Computed values

| Formula | Symmetry | System | Functional | Remark | Result |
|---|---|---|---|---|---|
| CuHfSi₂(100) surface | P4/nmm | 7.3 Å thick film | r2SCAN | - | surface energy 2.07 J/m2 |
| CsKPb2Bi2 | Cm | Sn substituting for Bi, 1 in 12 | r2SCAN | - | density of states within about 0.4 eV of the Fermi level 0.164 states/eV per atom |
| SrCu2SiS4 | I-42m | (100) surface, 6.1 Å film | r2SCAN | - | ionization potential 5.03 eV |
| Sn₃TiS₈ | R-3m | Snᵢ[0] defect, 24 atoms/cell | TPSS | doubtful: the moment doesn't fit the electron count, so bands are partly filled on this k-mesh | net spin moment of the cell 0.827 μB; largest spin moment on one atom 0.339 μB |
| KBS₂ (potassium metathioborate) | R-3c | (10-11) face, 10.7 Å thick film | HSE06 | - | ionization potential 5.84 eV |
| MgAgSn | I4/mmm | - | r2SCAN | - | density of states within about 0.4 eV of the Fermi level 0.346 states/eV per atom |
| Al₂InPSb₂ | Cm | - | HSE06 | - | calculated band gap 0.34 eV |
| SrLaAgSe3 | Cmcm | neutral H interstitial, 36-atom cell, from the pure elements | rVV10 | doubtful: it includes the strain energy of another functional's geometry | formation energy 1.79 eV |